With r2SCAN, we obtain for SnPbGe2 (space group Cc) a density of 6.478 g/cm³, a mean distance to the nearest neighbour of 2.673 Å, a lattice constant a of 8.787 Å, a lattice constant b of 15.21 Å, a lattice constant c of 8.457 Å and a β of the conventional cell of 121.2 °.
With PBEsol, we obtain for Sn₄AlHg₃ (space group No. 65) a density of 9.553 g/cm³, a mean distance to the nearest neighbour of 3.074 Å, a lattice constant a of 4.542 Å, a lattice constant b of 4.980 Å, a lattice constant c of 16.96 Å and a mean distance from the Hg site to its 12 nearest neighbours of 3.284 Å.
With r2SCAN, we obtain for cubic perovskite PbCsBr₃ (+1% uniaxial strain parallel to [110]) a density of 4.574 g/cm³, a mean distance to the nearest neighbour of 3.214 Å, a shortest distance from Cs to its first shell of neighbours of 4.173 Å, a longest distance from Cs to its first shell of neighbours of 4.245 Å and a mean transverse strain of -0.368 %. Experiment gives unstrained PbCsBr3 (orthorhombic, Pnma) a density of 4.86 g/cm³.
With r2SCAN, we obtain for ordered Sr₂Ir₂GaSn₀.₅Ge₀.₅ (space group No. 107) a density of 8.321 g/cm³, a mean distance to the nearest neighbour of 2.759 Å, a lattice constant a of 6.195 Å, a lattice constant c of 15.08 Å and a mean distance from the Sn site to its 4 nearest neighbours of 2.664 Å.
With PBEsol, we obtain for PbGe₄S₂Te₃ (space group No. 8) a density of 6.381 g/cm³, a mean distance to the nearest neighbour of 2.698 Å, a lattice constant a of 7.266 Å, a lattice constant b of 4.074 Å, a lattice constant c of 16.77 Å and a β of the conventional cell of 97.86 °.
Calculations on Mo₁₁Co (space group No. 71) with r2SCAN yield a density of 10.02 g/cm³, a mean distance to the nearest neighbour of 2.696 Å, a lattice constant a of 4.427 Å, a lattice constant b of 6.279 Å, a lattice constant c of 13.29 Å and a mean distance from the Co site to its 8 nearest neighbours of 2.715 Å.
With r2SCAN, we obtain for Sc3GaO (space group C2/c) a density of 4.110 g/cm³, a mean distance to the nearest neighbour of 2.229 Å, a lattice constant a of 5.883 Å, a lattice constant b of 10.66 Å, a lattice constant c of 5.843 Å and a β of the conventional cell of 103.3 °.
With HSE06, we obtain for Nb3SbO8F4 (space group Pmm2) a density of 4.187 g/cm³, a mean distance to the nearest neighbour of 1.910 Å, a lattice constant a of 5.628 Å, a lattice constant b of 7.557 Å, a lattice constant c of 5.637 Å and a mean distance from the Sb site to its 6 nearest neighbours of 1.936 Å.
With PBEsol, we obtain for Fe₂CuInS₄ (space group No. 121) a density of 4.601 g/cm³, a mean distance to the nearest neighbour of 2.276 Å, a lattice constant a of 5.331 Å, a lattice constant c of 10.62 Å and a mean distance from the S site to its 4 nearest neighbours of 2.311 Å.
With r2SCAN, we obtain for Cr2ZrTi2CP4 (space group Imm2) a density of 4.750 g/cm³, a mean distance to the nearest neighbour of 2.378 Å, a lattice constant a of 3.408 Å, a lattice constant b of 4.968 Å, a lattice constant c of 17.63 Å and a mean distance from the P site to its 6 nearest neighbours of 2.521 Å.
Calculations on Ti₂Ta (space group No. 227) with PBEsol yield a density of 9.136 g/cm³, a mean distance to the nearest neighbour of 2.760 Å, a lattice constant a of 7.382 Å and a mean distance from the Ti site to its 6 nearest neighbours of 2.610 Å.
Calculations on Pd5CuCd4 (space group P4/mmm) with r2SCAN yield a density of 10.67 g/cm³, a mean distance to the nearest neighbour of 2.758 Å, a lattice constant a of 3.036 Å, a lattice constant c of 17.65 Å and a mean distance from the Cd site to its first shell of neighbours of 2.925 Å.